DFT results

With DFT (r2SCAN), we obtain for platinum dialuminide (Fm3̄m, #225) (fluorite-type, strain applied normal to the (100) planes, in-plane lattice constrained) (remark: past the first instability in r2SCAN) an in-plane normal stress component parallel to [010] at the stress maximum (positive if tensile) of 14.7 GPa, an in-plane normal stress perpendicular to [010] at maximum stress (tension positive) of 14.7 GPa, a shortest interatomic distance d(Al–Al) at the highest stress for pairs that were neighbours before straining of 2.95 Å, a maximum Al-Al distance at maximum stress among pairs that are neighbors at zero strain of 4.37 Å, a shortest Pt–Al bond length at peak stress among bonds present in the unstrained crystal of 3.02 Å and a longest Pt-Al distance at maximum stress among pairs that are neighbours in the undeformed lattice of 3.02 Å.